First-principles data

[HSE06 hybrid DFT] ZnCrF6 (R-3): volume = 12.9 Å³ per atom